DFT results

formula  space group  system  theory  remark  result
Au$_{2}$InSn$_{3}$  P$\bar{6}$m2  $\mathrm{v_{Au}}^{0}$ center (next to 2 Au and 6 Sn), simulation box of 36 atoms  TPSS  -  density of states within about 0.4 eV of the Fermi level 0.460 states/eV per atom
Y$_{8}$C$_{3}$N  R$\bar{3}$m  $\mathrm{Hf_{Y}}$ center (next to 2 C and 1 N), dopant: Hf, 12.5%  PBEsol  -  density of states within about 0.4 eV of the Fermi level 0.825 states/eV per atom
Ag2Al4MoNb  Pmm2  neutral missing Al atom (site 4 of 4), 32-atom supercell  HSE12  -  density of states within about 0.4 eV of the Fermi level 0.470 states/eV per atom
ZrNb$_{5}$N$_{6}$  R32  -  mBEEF  -  density of states within about 0.4 eV of the Fermi level 0.287 states/eV per atom
PdAu$_{3}$In$_{3}$Sn$_{3}$  P3m1  $\mathrm{v_{Sn}}^{0}$ center (4-fold site), simulation box of 30 atoms  r2SCAN+rVV10  doubtful  density of states within about 0.4 eV of the Fermi level 0.353 states/eV per atom
Nb$_{3}$Ir$_{4}$Zn  P4/mmm  $\mathrm{Rh_{Ir}}$ center (next to 4 Ir and 8 Nb), 1 out of 16  r2SCAN  -  density of states within about 0.4 eV of the Fermi level 0.743 states/eV per atom
Mo$_{4}$Cr$_{3}$  I4/mmm  -  PBEsol  -  density of states within about 0.4 eV of the Fermi level 0.824 states/eV per atom
MnNi$_{6}$Zn  P$\bar{6}$m2  -  vdW-DF-C09  -  density of states within about 0.4 eV of the Fermi level 1.185 states/eV per atom; spin polarisation near the Fermi level -9.18 %; largest spin moment on one atom 2.818 μB
HfCrSi  Pnma  -  MS1  -  density of states within about 0.4 eV of the Fermi level 0.468 states/eV per atom
HfCoIn$_{5}$  P4/mmm  -  PBEsol  -  density of states within about 0.4 eV of the Fermi level 0.478 states/eV per atom
Zr4NbNi5Sn5  R3m  Al substituting for Sn (site 5 of 5), 1 in 15  rev-vdW-DF2  -  density of states within about 0.4 eV of the Fermi level 0.267 states/eV per atom
Pt$_{4}$PdCu$_{4}$  I4/mmm  $\mathrm{H_{i}}^{0}$ center, simulation box of 27 atoms  r2SCAN  -  density of states within about 0.4 eV of the Fermi level 0.682 states/eV per atom